Simulation summary

According to r2SCAN+rVV10, RbP4O6Br [P6/mmm] has a density of 3.39 g/cm3, an E_hull (compound itself excluded from the hull) of 135 meV/atom and a crystal binding energy relative to isolated atoms of 4.51 eV/atom.
At the DFT (r2SCAN) level, PrLuO₃ [No. 62] shows a density of 8.37 g/cm3 and an E_hull (compound itself excluded from the hull) of -2 meV/atom.
According to DFT (r2SCAN), PdPt4Cd4 [I4/mmm] has a density of 14.68 g/cm3, an E_hull (compound itself excluded from the hull) of 48 meV/atom, a crystal binding energy relative to isolated atoms of 3.79 eV/atom and a density of states at the Fermi level of 0.31 per eV per atom.
According to DFT (r2SCAN), AuCrS₂ [No. 166] has a density of 6.74 g/cm3, an E_hull (compound itself excluded from the hull) of -62 meV/atom and a crystal binding energy relative to isolated atoms of 3.96 eV/atom.
According to DFT (PBEsol), LiHfRhPt [No. 216] has a density of 13.33 g/cm3 and a density of states at the Fermi level of 0.34 per eV per atom.
According to DFT (r2SCAN), Cs₂HfBrCl₅ [No. 8] has a density of 4.02 g/cm3, an E_hull (compound itself excluded from the hull) of 15 meV/atom and a crystal binding energy relative to isolated atoms of 3.99 eV/atom.
According to DFT (r2SCAN), Tc2OsZn [Fm-3m] has a density of 13.30 g/cm3, an E_hull (compound itself excluded from the hull) of 373 meV/atom, a crystal binding energy relative to isolated atoms of 5.26 eV/atom and a density of states at the Fermi level of 1.08 per eV per atom.
In experiments on Os2B3 (P63/mmc), the density is 14.48 g/cm³ (hexagonal, theoretical density from lattice). At the r2SCAN+rVV10 level, Os₂B₃ [No. 194] shows a density of 14.42 g/cm3, an E_hull (compound itself excluded from the hull) of -30 meV/atom, a crystal binding energy relative to isolated atoms of 7.49 eV/atom and a density of states at the Fermi level of 0.16 per eV per atom.
According to DFT (r2SCAN), SrRu₂P₂ [No. 139] has a density of 6.33 g/cm3, an E_hull (compound itself excluded from the hull) of -221 meV/atom and a density of states at the Fermi level of 0.31 per eV per atom.
According to r2SCAN+rVV10, Yb₃SbN [No. 221] has a density of 10.24 g/cm3, an E_hull (compound itself excluded from the hull) of -21 meV/atom, a crystal binding energy relative to isolated atoms of 4.24 eV/atom and a density of states at the Fermi level of 0.83 per eV per atom.
At the DFT (r2SCAN) level, TaMo₂S₆ [No. 156] shows a density of 5.38 g/cm3, an E_hull (compound itself excluded from the hull) of 20 meV/atom, a crystal binding energy relative to isolated atoms of 5.14 eV/atom and a density of states at the Fermi level of 0.21 per eV per atom.
According to rev-vdW-DF2, AlPS4 [I222] has a density of 2.12 g/cm3 and an E_hull (compound itself excluded from the hull) of 14 meV/atom.
According to r2SCAN+rVV10, LiMnBi [No. 129] has a density of 6.88 g/cm3, an E_hull (compound itself excluded from the hull) of -36 meV/atom and a crystal binding energy relative to isolated atoms of 2.88 eV/atom.
At the DFT (r2SCAN) level, Na₅H₅B₆O₁₄ [No. 2] shows a density of 2.31 g/cm3, an E_hull (compound itself excluded from the hull) of 54 meV/atom and a crystal binding energy relative to isolated atoms of 5.21 eV/atom.
At the r2SCAN+rVV10 level, CdBi₂Se [No. 166] shows a density of 7.79 g/cm3, an E_hull (compound itself excluded from the hull) of 73 meV/atom, a crystal binding energy relative to isolated atoms of 2.57 eV/atom and a density of states at the Fermi level of 0.04 per eV per atom.
According to DFT (r2SCAN), YGe₂ [No. 141] has a density of 5.96 g/cm3, an E_hull (compound itself excluded from the hull) of 125 meV/atom and a density of states at the Fermi level of 0.35 per eV per atom.